Calculated properties

Q: What does MACE-MPA-0 (machine-learned potential) give for Al2RuCu2 [I4/mmm]?
A: The elastic constant C44 is 96.05 GPa, the Poisson's ratio (Voigt–Reuss–Hill average) is 0.265, the speed of sound (longitudinal, polycrystalline) is 6.149 km/s, the transverse sound velocity vt of the polycrystalline aggregate is 3.479 km/s and the Debye temperature (elastic) is 488.3 K.

Task: estimate the MACE-MPA-0 (machine-learned potential) result for Sc4PtNi2Sn [R-3m].
Answer: elastic constant C44 16.85 GPa, Poisson's ratio (Voigt–Reuss–Hill average) 0.400, speed of sound (longitudinal, polycrystalline) 4.122 km/s, transverse sound velocity vt of the polycrystalline aggregate 1.684 km/s and Debye temperature (elastic) 216.1 K

Q: What does SevenNet-0 (machine-learned potential) give for Hg4Ag5 [I4/mmm]?
A: The elastic constant C44 is 4.29 GPa and the Poisson's ratio (Voigt–Reuss–Hill average) is 0.465.

Task: estimate the DFT-PBEsol result for ZrRuCoAl [F-43m] (on the lattice of ZrRuCoGa).
Answer: elastic constant C44 95.33 GPa, largest local magnetic moment (spin contribution) 0.000 Bohr magnetons, Poisson's ratio (Voigt–Reuss–Hill average) 0.285, speed of sound (longitudinal, polycrystalline) 6.377 km/s, transverse sound velocity vt of the polycrystalline aggregate 3.494 km/s and Debye temperature (elastic) 478.1 K

Task: estimate the vdW-DF3-opt2 result for Hg2CdSeTe2 [P3m1].
Answer: elastic constant C44 10.46 GPa, Poisson's ratio (Voigt–Reuss–Hill average) 0.367, speed of sound (longitudinal, polycrystalline) 2.847 km/s, transverse sound velocity vt of the polycrystalline aggregate 1.305 km/s and Debye temperature (elastic) 135.6 K

Task: estimate the PET-OMat-S (machine-learned potential) result for Ba6MgAu [I4/mmm].
Answer: elastic constant C44 7.92 GPa, Poisson's ratio (Voigt–Reuss–Hill average) 0.234, speed of sound (longitudinal, polycrystalline) 2.221 km/s, transverse sound velocity vt of the polycrystalline aggregate 1.309 km/s and Debye temperature (elastic) 117.0 K

Q: What does MACE-MPA-0 (machine-learned potential) give for Nb4Al3Mo2 [P-3m1]?
A: The elastic constant C44 is 52.80 GPa, the Poisson's ratio (Voigt–Reuss–Hill average) is 0.399, the speed of sound (longitudinal, polycrystalline) is 5.878 km/s, the transverse sound velocity vt of the polycrystalline aggregate is 2.412 km/s and the Debye temperature (elastic) is 320.1 K.

Q: What does DFT-r2SCAN give for In4SiC4 [P63mc]?
A: The elastic constant C44 is 59.43 GPa, the Poisson's ratio (Voigt–Reuss–Hill average) is 0.268, the speed of sound (longitudinal, polycrystalline) is 5.567 km/s, the transverse sound velocity vt of the polycrystalline aggregate is 3.135 km/s and the Debye temperature (elastic) is 415.4 K.

Task: estimate the SevenNet-0 (machine-learned potential) result for Mn5Ta [P-62m].
Answer: elastic constant C44 46.23 GPa, Poisson's ratio (Voigt–Reuss–Hill average) 0.416, speed of sound (longitudinal, polycrystalline) 5.466 km/s, transverse sound velocity vt of the polycrystalline aggregate 2.073 km/s and Debye temperature (elastic) 304.5 K

Task: estimate the MACE-MPA-0 (machine-learned potential) result for Ta2CoAl3 [P63/mmc].
Answer: elastic constant C44 101.9 GPa, Poisson's ratio (Voigt–Reuss–Hill average) 0.268, speed of sound (longitudinal, polycrystalline) 5.858 km/s, transverse sound velocity vt of the polycrystalline aggregate 3.297 km/s and Debye temperature (elastic) 445.4 K

Task: estimate the PET-OMat-S (machine-learned potential) result for WRhNi2 [P4/mmm] (at the lattice parameters of TaRhNi2).
Answer: elastic constant C44 107.0 GPa, Poisson's ratio (Voigt–Reuss–Hill average) 0.353, speed of sound (longitudinal, polycrystalline) 5.020 km/s, transverse sound velocity vt of the polycrystalline aggregate 2.391 km/s and Debye temperature (elastic) 338.8 K

Q: What does PET-OMat-S+D3(BJ) (machine-learned potential) give for SrI2 [R-3m]?
A: The elastic constant C44 is 5.79 GPa and the Poisson's ratio (Voigt–Reuss–Hill average) is 0.278.